Calculated properties

At the HISS level, a Ge dangling bond (backed by two Ge and one Si) with B in place of the Ge near the interface of SiO2 on relaxed Si0.25Ge0.75(001) (depth in Si0.25Ge0.75 = 0.5 Å, relative to interface 2) (remark: one site in one model; shallow levels aren't counted) shows an equilibrium trap charge state with the Fermi level at Ev of Si0.25Ge0.75 of 0.00 e and a thermodynamically stable charge state at EF = E_CBM in Si0.25Ge0.75 of -1 e.